First-principles data

## cubic Na2Be2O3 [I213]
HSE06 results
formation energy from the elements: -2.1 eV atom⁻¹

## cubic Na6SbSI [F-43m]
r2SCAN+rVV10 results
formation energy from the elements: -0.8 eV atom⁻¹

## tetragonal SiS2 [I-42d]
rev-vdW-DF2 results
formation energy from the elements: -0.7 eV atom⁻¹
observed: SiS2 (Ibam): formation enthalpy = -0.8658 eV/atom (298 K)

## monoclinic Sr2Lu6O11 [C2/m]
HSE06 results
formation energy from the elements: -3.5 eV atom⁻¹

## tetragonal CsGaCl4 [I-4]
r2SCAN+rVV10 results
formation energy from the elements: -1.8 eV atom⁻¹

## cubic Ba3Fe2O5Br2 [I213]
r2SCAN+rVV10 results
formation energy from the elements: -2.5 eV atom⁻¹

## cubic K2LiTlCl6 [Fm-3m]
r2SCAN+rVV10 results
formation energy from the elements: -1.7 eV atom⁻¹

## orthorhombic Ca2LaAl3 [Cmcm]
PBE results
formation energy from the elements: -0.3 eV atom⁻¹

## Pt2Te3 [R-3]
optB86b-vdW results
formation energy from the elements: -0.3 eV atom⁻¹

## orthorhombic FeNbTe2 [Pmna]
r2SCAN+rVV10 results
formation energy from the elements: -0.3 eV atom⁻¹

## CrVI6 [Fdd2]
r2SCAN+rVV10 results
formation energy from the elements: -0.7 eV atom⁻¹

## orthorhombic MgBeB2C [Pnma]
PBE results
formation energy from the elements: 0.0 eV atom⁻¹

## hexagonal ErRhIn [P-62m]
PBE results
formation energy from the elements: -0.7 eV atom⁻¹

## monoclinic MnPO4·H2O [C2/c]
r2SCAN results
formation energy from the elements: -1.9 eV atom⁻¹

## monoclinic TlLuMg3S5 [P21/m]
r2SCAN+rVV10 results
formation energy from the elements: -1.7 eV atom⁻¹

## tetragonal Ba2SnTcO6 [P4/mmm]
r2SCAN results
formation energy from the elements: -2.4 eV atom⁻¹

## monoclinic LiPtAu2O4 [C2/m]
r2SCAN results
formation energy from the elements: -0.7 eV atom⁻¹

## orthorhombic RbFeOF2 [Ima2]
r2SCAN+U results
formation energy from the elements: -2.4 eV atom⁻¹

## trigonal Fe3AlO6 [P-31c]
r2SCAN+U results
formation energy from the elements: -2.1 eV atom⁻¹

## tetragonal BeTiF4 [I41/a]
r2SCAN+U results
formation energy from the elements: -3.4 eV atom⁻¹

## cubic CsBeVO4 [F-43m]
r2SCAN+rVV10 results
formation energy from the elements: -2.7 eV atom⁻¹

## tetragonal MnScN2 [I41/amd]
r2SCAN results
formation energy from the elements: -1.3 eV atom⁻¹

## KBeH3 [Immm]
r2SCAN results
formation energy from the elements: -0.3 eV atom⁻¹

## hexagonal Ba12Cl5F19 [P-62m]
r2SCAN results
formation energy from the elements: -4.0 eV atom⁻¹